Simulation summary

LaRu2GeP in I4mm (on the lattice of SrRu2GeP) was studied in GGA-PBEsol, where its density of states within about 0.2 eV of the Fermi level equals 0.470 states/eV per atom, its Drude plasma energy (mean over directions) equals 3.888 eV, its Drude plasma energy (in the basal plane) equals 3.059 eV, its Drude plasma energy (along c) equals 5.160 eV, its resistivity times mean free path, ρλ (mean over directions) equals 15.87 10⁻¹⁶ Ω m² and its resistivity times mean free path, ρλ (in the basal plane) equals 22.73 10⁻¹⁶ Ω m².

hexagonal TiNiGe in P-6m2, no. 187 (at the lattice parameters of TiIrGe) was studied in r2SCAN+rVV10, where its density of states within about 0.2 eV of the Fermi level equals 0.597 states/eV per atom and its mean Fermi velocity equals 2.750 10⁵ m/s.

RhPt in Pm-3m was studied in TM, where its density of states within about 0.2 eV of the Fermi level equals 1.528 states/eV per atom, its mean Fermi velocity equals 3.697 10⁵ m/s, its Drude plasma energy (mean over directions) equals 7.864 eV and its resistivity times mean free path, ρλ (mean over directions) equals 4.770 10⁻¹⁶ Ω m².

monoclinic Sr2IrCd in Cm, no. 8 was studied in optB88-vdW, where its density of states within about 0.2 eV of the Fermi level equals 0.716 states/eV per atom and its mean Fermi velocity equals 3.820 10⁵ m/s.

Within r2SCAN+rVV10, tetragonal TiNi2Al3 in P4/mmm, no. 123 (at the lattice parameters of CoNi2Al3) is found to have a density of states within about 0.2 eV of the Fermi level of 0.423 states/eV per atom.

hexagonal TiPdGe in P-62m, no. 189 was studied in HISS, where its density of states within about 0.2 eV of the Fermi level equals 0.209 states/eV per atom.

orthorhombic Ta2NbAsSb2 in Amm2, no. 38 was studied in HSE, where its density of states within about 0.2 eV of the Fermi level equals 0.154 states/eV per atom, its shear modulus (Hill average) equals 91.57 GPa, its Young's modulus (Hill average) equals 229.6 GPa, its Poisson's ratio (Hill average) equals 0.254, its longitudinal speed of sound in a polycrystal equals 5.043 km/s and its transverse speed of sound in a polycrystal equals 2.898 km/s.

Within HSE, tetragonal LaHg3Al in I4mm, no. 107 (biaxial ε_∥ = +1%, (001) plane) is found to have a density of states within about 0.2 eV of the Fermi level of 0.335 states/eV per atom.

tetragonal Mg2ScAl in P4/mmm, no. 123 was studied in r2SCAN+SOC, where its density of states within about 0.2 eV of the Fermi level equals 0.518 states/eV per atom and its mean Fermi velocity equals 5.714 10⁵ m/s.

cubic Ti6PdCu in Pm-3, no. 200 was studied in optPBE-vdW, where its density of states within about 0.2 eV of the Fermi level equals 1.391 states/eV per atom.

Within HSE, AlB2-type zirconium boride ([1-100] axis strained uniaxially by -0.8%) is found to have a density of states within about 0.2 eV of the Fermi level of 0.081 states/eV per atom, an energy relative to the unstrained cell of 1.239 meV/atom and a uniaxial stress, positive in tension of -4.833 GPa.

orthorhombic molybdenum monophosphide (MoP) in Cmcm, no. 63 was studied in HSE, where its density of states within about 0.2 eV of the Fermi level equals 0.450 states/eV per atom and its mean Fermi velocity equals 6.416 10⁵ m/s.

tetragonal Sc4NiCu3 in P4/mmm, no. 123 was studied in GGA-PBEsol, where its density of states within about 0.2 eV of the Fermi level equals 0.739 states/eV per atom, its shear modulus (Hill average) equals 40.88 GPa, its Young's modulus (Hill average) equals 108.3 GPa, its elastic constant C11 equals 146.1 GPa, its elastic constant C12 equals 81.31 GPa and its elastic constant C13 equals 83.01 GPa.

Within OFR2, monoclinic SrMoF6 in C2/m, no. 12 is found to have a density of states within about 0.2 eV of the Fermi level of 0.732 states/eV per atom, a spin polarisation near the Fermi level of 100 % and a largest spin moment on one atom of 1.689 μB.

Within LAK, GaSnSb in P-3m1 (+1.5% uniaxial strain along [1-100]) is found to have a density of states within about 0.2 eV of the Fermi level of 0.015 states/eV per atom.

TaMo2N in C2/m was studied in rev-vdW-DF2, where its density of states within about 0.2 eV of the Fermi level equals 0.564 states/eV per atom and its mean Fermi velocity equals 4.837 10⁵ m/s.

hexagonal Au3Zn in P-6m2, no. 187 was studied in HSE12s, where its density of states within about 0.2 eV of the Fermi level equals 0.231 states/eV per atom and its mean Fermi velocity equals 12.47 10⁵ m/s.

Within HSE, orthorhombic CoIrGe2 in Pmn2_1, no. 31 ([010] axis strained uniaxially by -2%) (remark: doubtful: it relaxed to a cell whose proportions differ from the given one's by over 8%) is found to have a density of states within about 0.2 eV of the Fermi level of 0.274 states/eV per atom, an energy relative to the unstrained cell of 4.228 meV/atom and a uniaxial stress, positive in tension of -4.622 GPa.

TaMoSi in Ima2 was studied in TPSS, where its density of states within about 0.2 eV of the Fermi level equals 0.782 states/eV per atom.

rhombohedral BaIr2Cu in R3m, no. 160 (biaxial ε_∥ = -3.6%, (0001) plane) was studied in GGA-PBEsol, where its density of states within about 0.2 eV of the Fermi level equals 0.946 states/eV per atom, its mean Fermi velocity equals 2.913 10⁵ m/s, its energy relative to the unstrained cell equals 72.03 meV/atom and its mean in-plane stress, positive in tension equals -14.98 GPa.

orthorhombic Al2Ru in Pmmm, no. 47 was studied in GGA-PBEsol, where its density of states within about 0.2 eV of the Fermi level equals 0.190 states/eV per atom, its Drude plasma energy (mean over directions) equals 3.726 eV, its Drude plasma energy (in the basal plane) equals 4.116 eV, its Drude plasma energy (along c) equals 2.788 eV, its resistivity times mean free path, ρλ (mean over directions) equals 23.53 10⁻¹⁶ Ω m² and its resistivity times mean free path, ρλ (in the basal plane) equals 19.09 10⁻¹⁶ Ω m².

orthorhombic ZrTi2Si6 in C222, no. 21 was studied in r2SCAN+rVV10, where its density of states within about 0.2 eV of the Fermi level equals 0.392 states/eV per atom.

tetragonal Mg4AuAl in I422, no. 97 was studied in SCAN, where its density of states within about 0.2 eV of the Fermi level equals 0.330 states/eV per atom.

Within GGA-PBEsol, tetragonal Y2Hf2GeSi in P4mm, no. 99 is found to have a density of states within about 0.2 eV of the Fermi level of 0.832 states/eV per atom, a shear modulus (Hill average) of 48.38 GPa, a Young's modulus (Hill average) of 123.8 GPa, an elastic constant C11 of 140.1 GPa, an elastic constant C12 of 82.26 GPa and an elastic constant C13 of 53.30 GPa.

HfNb2Mo in Immm was studied in LDA, where its density of states within about 0.2 eV of the Fermi level equals 1.130 states/eV per atom and its mean Fermi velocity equals 4.137 10⁵ m/s.

Within OFR2, hcp Au in P63/mmc (+1% uniaxial strain along [11-20], other dimensions held) is found to have a density of states within about 0.2 eV of the Fermi level of 0.294 states/eV per atom and a mean Fermi velocity of 13.19 10⁵ m/s.

orthorhombic CuSb2 in Pnnm, no. 58 was studied in LDA, where its density of states within about 0.2 eV of the Fermi level equals 0.476 states/eV per atom.

hexagonal Mo2P3 in P-6m2, no. 187 (biaxial ε_∥ = +1.5%, (0001) plane) was studied in revTPSS, where its density of states within about 0.2 eV of the Fermi level equals 0.224 states/eV per atom, its energy relative to the unstrained cell equals 5.462 meV/atom and its mean in-plane stress, positive in tension equals 3.773 GPa.

trigonal Sc3TiSn2N2 in P3m1, no. 156 was studied in r²SCAN, where its density of states within about 0.2 eV of the Fermi level equals 0.387 states/eV per atom.

orthorhombic PtSbSe in Pmn2_1, no. 31 was studied in GGA-PBEsol, where its density of states within about 0.2 eV of the Fermi level equals 0.496 states/eV per atom, its shear modulus (Hill average) equals 32.42 GPa, its Young's modulus (Hill average) equals 88.79 GPa, its Drude plasma energy (mean over directions) equals 4.377 eV, its resistivity times mean free path, ρλ (mean over directions) equals 15.34 10⁻¹⁶ Ω m² and its Poisson's ratio (Hill average) equals 0.369.

Ca2AuNi2 in Immm was studied in HSE, where its density of states within about 0.2 eV of the Fermi level equals 0.332 states/eV per atom.

tetragonal Ba2SrZn in P4/mmm, no. 123 was studied in r²SCAN, where its density of states within about 0.2 eV of the Fermi level equals 1.148 states/eV per atom, its mean Fermi velocity equals 3.032 10⁵ m/s, its Drude plasma energy (mean over directions) equals 3.049 eV, its Drude plasma energy (in the basal plane) equals 3.033 eV, its Drude plasma energy (along c) equals 3.079 eV and its resistivity times mean free path, ρλ (mean over directions) equals 20.71 10⁻¹⁶ Ω m².